DFT results

1. Mo2Ta4ZrHfC6 (space group No. 6): HSE12s (remark: doubtful: it includes the strain energy of another functional's geometry) mixing enthalpy with respect to R3m HfTa2MoC3 and R3m ZrTa2MoC3 0.206 meV atom⁻¹